Computed values

## Pt8RhV2 in C2/m
DFT (r2SCAN) results
density of states at the Fermi level: 0.94 per eV per atom

## AgHf2C in Cmcm
DFT (r2SCAN) results
partial DOS of Hf 5d states at EF per eV and Hf atom: 0.73
partial DOS of Ag 4d states at EF per eV and Ag atom: 0.052
partial DOS of C 2p states at EF per eV and C atom: 0.091

## BaSrMgP2 in Cmc21
GW (G0W0 from r²SCAN) results
computed smallest direct gap: 2.18 eV
quasiparticle weight at the valence band maximum: 0.75
quasiparticle weight at the conduction band minimum: 0.79
computed band-gap energy (incl. SOC): 1.98 eV
computed direct gap Eg,dir with spin-orbit coupling included: 2.18 eV

## In3Ag4Ca2 in Cmce
DFT (r2SCAN) results
absorption cross section per unit volume of a small sphere in water from 400 to 700 nm: 25 μm²/μm³
absorption cross section per unit volume of a small sphere in water from 700 to 1350 nm: 3.1 μm²/μm³

## (NH4)2HPO3·H2O in P21/c
r²SCAN+rVV10 results
electron effective mass m*: 1.10 m0

## In2AgY2 in Amm2
DFT (r2SCAN) results
density of states at the Fermi level: 0.71 per eV per atom

## ScAu2Sn in Fm-3m
DFT (r2SCAN) results
absorption cross section per unit volume of a small sphere in water from 400 to 700 nm: 20 μm²/μm³
absorption cross section per unit volume of a small sphere in water from 700 to 1350 nm: 3.6 μm²/μm³

## open-framework Si (Si24) in Cmcm
hybrid DFT (HSE06) results
computed band gap Eg: 1.0 eV
observed: band gap = 1.3 eV (Si24, orthorhombic, direct, approximate value)

## Na2CoV2O4F6·2H2O in P21/c
r²SCAN+U results
site-projected magnetic moment of Co: 2.61 Bohr magnetons

## CsIn2TiI6 in Cm
r²SCAN+U+rVV10 results
net magnetization: 0.0 Bohr magnetons per atom

## Sn2PtPdSr in I-4m2
DFT (r2SCAN) results
electric field gradient (EFG) Vzz at strontium nuclei: -2.58 ×10²¹ V/m²
strontium electric field gradient (EFG) asymmetry parameter: 0.00
Sr quadrupolar coupling magnitude: 19.1 MHz
maximum strontium nuclear quadrupole resonance (NQR) frequency: 3.18 MHz
electric field gradient (EFG) Vzz at palladium nuclei: 1.75 ×10²¹ V/m²
palladium electric field gradient (EFG) asymmetry parameter: 0.00

## AlMgCa2 in P4/mmm
DFT (r2SCAN) results
partial DOS of Ca 3d states at EF per eV and Ca atom: 0.53
partial DOS of Al 3p states at EF per eV and Al atom: 0.56